r2SCAN+rVV10 predicts that FeCrBr₆ (Fdd2) has a volume per atom of 26.8 Å^3/atom.